Simulation summary

compound & space group & case & functional & result \\
\hline
AlGa2As3 & Cm & S_As center (site 5 of 6), 4.17% S & DFT (PBEsol) & lattice constant a 20.88 Å; lattice constant b 4.034 Å; lattice constant c 6.979 Å; mean distance from the doped site to its 4 nearest neighbours 2.477 Å; change in volume per atom 0.273 % \\
In4GaAs2Bi3 & I-4m2 & - & SevenNet-0 (machine-learned potential) & volume 34.1 Å³/atom \\
vacancy-ordered double perovskite cesium hexachlorostannate & - & - & DFT (PBEsol) & formation energy -1.61 eV/atom \\
ordered Ta1.5Nb0.5O5 & Pm & - & DFT (PBE) & energy of mixing from Ta2O5 and Nb2O5 in the Pbam structure 0.748 meV/atom \\